Computed values

Calculations on holes in Ag2B2SeS3 (C2) with HSE06 + SOC yield a maximum power factor per unit relaxation time (PF/τ) at 300 K of 21 ×10¹⁰ W/(m K² s), a maximum power factor per unit relaxation time (PF/τ) at 600 K of 54 ×10¹⁰ W/(m K² s) and a maximum power factor per unit relaxation time (PF/τ) at 900 K of 78 ×10¹⁰ W/(m K² s).
Calculations on valence-band holes in Ba₃CaPdO₆ (R3̄c, rhombohedral) with HSE06 + SOC yield a maximum power factor per unit relaxation time (PF/τ) at 300 K of 5.8 ×10¹⁰ W/(m K² s), a maximum power factor per unit relaxation time (PF/τ) at 600 K of 9.8 ×10¹⁰ W/(m K² s) and a maximum power factor per unit relaxation time (PF/τ) at 900 K of 12 ×10¹⁰ W/(m K² s).
Calculations on electron transport in Ag₃Cu₃P₂S₈ (P1, triclinic) with r2SCAN + SOC yield a peak thermoelectric power factor per relaxation time at 300 K for a thermopower magnitude of 100 μV/K or more of 1.9 ×10¹⁰ W/(m K² s) and a peak thermoelectric power factor per relaxation time at 600 K for a thermopower magnitude of 100 μV/K or more of 8.1 ×10¹⁰ W/(m K² s).
Calculations on valence-band holes in Zr₃Pd₄Bi₂Sb₂ (I4̄2m, tetragonal) with HSE06 + SOC yield a maximum power factor per unit relaxation time (PF/τ) at 300 K of 14 ×10¹⁰ W/(m K² s), a maximum power factor per unit relaxation time (PF/τ) at 600 K of 36 ×10¹⁰ W/(m K² s) and a maximum power factor per unit relaxation time (PF/τ) at 900 K of 51 ×10¹⁰ W/(m K² s).
Calculations on electron transport in double perovskite Ba₂ZnMoO₆ with r2SCAN + SOC yield a maximum power factor per unit relaxation time (PF/τ) at 300 K of 16 ×10¹⁰ W/(m K² s), a maximum power factor per unit relaxation time (PF/τ) at 600 K of 34 ×10¹⁰ W/(m K² s) and a maximum power factor per unit relaxation time (PF/τ) at 900 K of 41 ×10¹⁰ W/(m K² s).
With HSE06 + SOC, we obtain for electrons in MgTi4(PO4)6 (R-3) (remark: The electrons are so heavy that they may hop rather than move in bands, which the calculation assumes) a maximum power factor per unit relaxation time (PF/τ) at 300 K of 2.6 ×10¹⁰ W/(m K² s), a maximum power factor per unit relaxation time (PF/τ) at 600 K of 3.4 ×10¹⁰ W/(m K² s) and a maximum power factor per unit relaxation time (PF/τ) at 900 K of 3.5 ×10¹⁰ W/(m K² s).
Calculations on electrons in YCuS2 (Pnma) with HSE06 + SOC yield a maximum power factor per unit relaxation time (PF/τ) at 300 K of 16 ×10¹⁰ W/(m K² s), a maximum power factor per unit relaxation time (PF/τ) at 600 K of 35 ×10¹⁰ W/(m K² s) and a maximum power factor per unit relaxation time (PF/τ) at 900 K of 58 ×10¹⁰ W/(m K² s).
With HSE06 + SOC, we obtain for valence-band holes in skutterudite rhodium triantimonide a peak thermoelectric power factor per relaxation time at 300 K for a thermopower magnitude of 100 μV/K or more of 0.60 ×10¹⁰ W/(m K² s), a peak thermoelectric power factor per relaxation time at 600 K for a thermopower magnitude of 100 μV/K or more of 2.1 ×10¹⁰ W/(m K² s) and a peak thermoelectric power factor per relaxation time at 900 K for a thermopower magnitude of 100 μV/K or more of 4.2 ×10¹⁰ W/(m K² s).